Computed values

With DFT (LDA), we obtain for Sb on the Ti site in C15 TiCo2 (1 in 16) a density of states within about 0.4 eV of the Fermi energy of 1.407 states/eV per atom.

With HSEsol, we obtain for Ca3TaO6 [R-3, #148] a density of states within about 0.4 eV of the Fermi energy of 0.690 states/eV per atom.

With DFT-r2SCAN, we obtain for Ba2FeBiO6 [I4/mmm, #139] (remark: not the ground state) a density of states within about 0.4 eV of the Fermi energy of 0.101 states/eV per atom, a spin polarization near the Fermi level of 44.64 % and a highest spin moment of any atom of 2.845 Bohr magnetons.

Calculations on Li substituting for Mg in MgPt6Pd [Fm-3m] (1 in 4) with r²SCAN+SOC yield a density of states within about 0.4 eV of the Fermi energy of 0.940 states/eV per atom.

Calculations on Bi on the Sc site in ScHfZr2N [P2/m, #10] (1 in 6) with DFT-HSE06 (remark: doubtful: the cells may differ in a second way, such as a distortion that only some of them made, so their differences needn't come from the stated change) yield a density of states within about 0.4 eV of the Fermi energy of 0.622 states/eV per atom.

With DFT-r2SCAN, we obtain for the neutral Sc vacancy (site 2 of 2) in Sc3SiSe2 [C2/c, #15] (36-atom cell) a density of states within about 0.4 eV of the Fermi energy of 0.249 states/eV per atom.

Calculations on a neutral Si vacancy (next to 1 Mo, 2 Ru and 6 Zr) in Zr3MoRu2Si3 [Cm] (27-atom cell) with vdW-DF yield a density of states within about 0.4 eV of the Fermi energy of 0.565 states/eV per atom.

With DFT-PBEsol, we obtain for Nb3W5Mo8 [Cmmm, #65] a density of states within about 0.4 eV of the Fermi energy of 0.514 states/eV per atom, a Hill shear modulus of 121.9 GPa, a VRH Young's modulus of 318.3 GPa and a Poisson's ratio (Voigt–Reuss–Hill average) of 0.306.

With DFT-r2SCAN, we obtain for Ti17Sn [Cmme, #67] (far pair) a density of states within about 0.4 eV of the Fermi energy of 1.027 states/eV per atom and a pair interaction energy (negative = attractive) of 0.082 eV.

With HSE06+D3(BJ), we obtain for Ta2Se [P4/nmm, #129] a density of states within about 0.4 eV of the Fermi energy of 0.389 states/eV per atom.

With WC, we obtain for Cu on the Pt site (site 1 of 2) in Ba6Pt2PdAu [R3, #146] (1 in 6) a density of states within about 0.4 eV of the Fermi energy of 0.554 states/eV per atom.

Calculations on WRhPt14 [P4/mmm, #123] with DFT-r2SCAN yield a density of states within about 0.4 eV of the Fermi energy of 1.151 states/eV per atom.

Calculations on Pd on the Ni site (8-fold site) in Y2Ni3TiGe4 [P-4m2, #115] (1 in 12) with DFT-HSE06 yield a density of states within about 0.4 eV of the Fermi energy of 0.327 states/eV per atom.

Calculations on Sn on the In site in La3Ir8In [R3m, #160] (1 in 4) with MS-B86bl yield a density of states within about 0.4 eV of the Fermi energy of 0.911 states/eV per atom.

With DFT-HSE06, we obtain for Ni on the Cu site (5-fold site) in Sr2AgCu3P4 [C222, #21] (1 in 9) a density of states within about 0.4 eV of the Fermi energy of 0.291 states/eV per atom.

With DFT-PBEsol, we obtain for Sc substituting for Ta (site 1 of 3) in Hf3Ta4NbC8 [P2/m] (1 in 8) a density of states within about 0.4 eV of the Fermi energy of 0.258 states/eV per atom.